First-principles data

1. a-HfO2 film with TiN(001) top and bottom electrodes and 5.2 × 10¹⁴ extra O atoms/cm²: DFT (r2SCAN) (remark: one small model of the interface) number of Bader electrons gained by the electrode per interface area -5.31 per nm²
2. a-SiO2 film with TiN(001) top and bottom electrodes and 1.7 × 10¹⁴ extra O atoms/cm²: DFT-PBEsol (remark: one small model of the interface) number of Bader electrons gained by the electrode per interface area -2.10 per nm²
3. a-SiO2 film with TaN(001) top and bottom electrodes and 4.0 × 10¹⁴ extra O atoms/cm²: DFT-PBEsol (remark: one small model of the interface) number of Bader electrons gained by the electrode per interface area -4.63 per nm²
4. stack of orthorhombic Hf0.5Zr0.5O2 between TiN(111) electrodes with 5.6 more O per nm²: DFT-PBEsol (remark: one small model of the interface) number of Bader electrons gained by the electrode per interface area -9.42 per nm²
5. a stack of amorphous Al2O3 between TaN(001) electrodes with 4.8 more O per nm²: DFT-PBEsol (remark: one small model of the interface) number of Bader electrons gained by the electrode per interface area -5.06 per nm²